| compound | symmetry | case | theory | remark | E_f [eV] |
|---|---|---|---|---|---|
| PtPd8As2 | P-1 | neutral As-on-Pd antisite (next to 3 As, 8 Pd and 1 Pt), 33-atom cell, from the pure elements | PET-OMat-S (machine-learned potential) | - | 0.07 |
| Ge₇Si | P4̄m2 | v_Ge× defect (site 3 of 4), 32-atom cell, Si-rich | DFT-PBEsol | doubtful | 2.30 |
| Co₅Ni₂Al₇ | C2/m | Co_Ni× defect, 28-atom cell, from the pure elements | SevenNet-l3i5 (machine-learned potential) | - | 0.04 |
| ScPd₁₄Ag | P4/mmm | Oᵢ× defect, 32-atom cell, from the pure elements | DFT (r2SCAN) | - | -0.12 |
| YRhPdIn | F4̄3m | v_Pd× defect, 32-atom cell, from the pure elements | DFT-PBEsol | - | 0.97 |
| GdPt₂Ge₂ | P4/nmm | Pt_Ge× defect (5-fold site), 30-atom cell, from the pure elements | PET-OMat-S (machine-learned potential) | - | 1.06 |
| YbPdBi | F4̄3m | Pdᵢ× defect, 24-atom cell, from the pure elements | MS-PBEl | doubtful: it includes the strain energy of another functional's geometry | -0.53 |
| FePtNi | P4mm | v_Pt× defect (next to 5 Fe and 8 Pt), 24-atom cell, from the pure elements | DFT (r2SCAN) | - | 1.52 |